Calculated properties

At the r2SCAN+rVV10 level, SrPb3O4 in I4mm (remark: doubtful: the cell and its end members may not have kept one structure) shows an enthalpy of mixing ΔH_mix from the P4/nmm end members PbO and SrO of 8.975 meV/atom.